Simulation summary

compound & symmetry & functional & calculated E_gap [eV] \\
\hline
monoclinic zinc pyroarsenate (Zn₂As₂O₇) & C2/m, No. 12 & an optimally tuned hybrid with spin-orbit coupling & 5.31 \\